With DFT (r2SCAN), we obtain for Ge2 Mn1 Re1 (space group P21) a density of 11.03 g/cm³, an energy above competing phases of 57 meV/atom, a cohesive energy of 4.65 eV/atom and a states at Fermi level of 0.37 per eV per atom.
Measurements on Hf1 O2 (tetragonal, P42/nmc) find a density of 10 g/cm³. Calculations on Hf1 O2 (space group P21/m) with r2SCAN+U yield a density of 10.06 g/cm³.
With DFT (r2SCAN), we obtain for SrGa2GeN4 (space group Pca21) a formation energy of -0.66 eV/atom.
With r2SCAN+rVV10, we obtain for In1 Mg4 P1 Se4 (space group Pmn21) a formation energy of -1.22 eV/atom.
With DFT (r2SCAN), we obtain for Ga1 Hf3 Si1 Ta1 (space group C2) a density of 12.36 g/cm³, an energy above competing phases of 16 meV/atom, a cohesive energy of 6.36 eV/atom and a states at Fermi level of 0.34 per eV per atom.
With DFT (PBEsol), we obtain for Cr1 N3 Ti2 (space group Immm) a bulk modulus of 293 GPa.
With DFT (r2SCAN), we obtain for Ba1 K1 Nb2 O6 (space group Fm-3m) a formation energy of -2.98 eV/atom.
With DFT (r2SCAN), we obtain for Ga1 Ir1 Mn2 (space group I-4m2) a magnetic moment of 0.01 μB/atom.